DFT results

r²SCAN+rVV10 predicts that polar orthorhombic (Pca21) Hf0.5Zr0.5O2 with Be on 3.12% of the cation sites and compensating vacancies on 1.56% of the O sites ((111) film at +2% biaxial strain, one quasi-random Zr16Hf15BeO63 cell) has an ECN(Be) of 3.0, a mean interatomic distance from Be to its bonded neighbors of 1.562 Å, an ECN(Hf) of 6.6, a mean interatomic distance from Hf to its bonded neighbors of 2.134 Å, an ECN(Zr) of 6.5 and a mean interatomic distance from Zr to its bonded neighbors of 2.150 Å.
r²SCAN on r²SCAN+rVV10 geometries gives a substrate-free Hf0.5Zr0.5O2 film with a thickness of 8 cation layers, cut parallel to the (011) plane of the polar Pca21 crystal (c as the polar axis, Hf layers alternating with Zr layers, each surface carrying 2 adsorbed H2O per 37 Å²) (remark: not checked against measurements) a parent-crystal ΔE vs. bulk monoclinic (P21/c) of 54.6 meV per cation.